Simulation summary

We ran optB88-vdW//rev-vdW-DF2 on the loss of one H atom from adsorbed CH<sub>3</sub>OH to the Mo(110) surface, leaving CH<sub>3</sub>O* and H*, at an oxygen precoverage of 8.0 atoms per nm² (lateral cell area: 1.12 nm²) (remark: the same calculation in rev-vdW-DF2 missed its lab check on clean surfaces' barriers; any barrier to entering the layer is left out) and found that its saddle-point energy with respect to the gaseous reactant is -0.29 eV.